{"formula": "monoclinic Mg-Ni-Ag compound Mg8NiAg2", "sg": "C2/m", "xc": "r²SCAN", "states at the Fermi level per eV per atom of its element (Ni 3d)": 0.51, "states at the Fermi level per eV per atom of its element (Ag 4d)": 0.020}
{"formula": "monoclinic La3Si2O", "sg": "C2/c", "xc": "r²SCAN", "electrons per atom (filled shells, O 2p)": 4.6, "band centre from the Fermi level (filled shells, O 2p) [eV]": -5.14}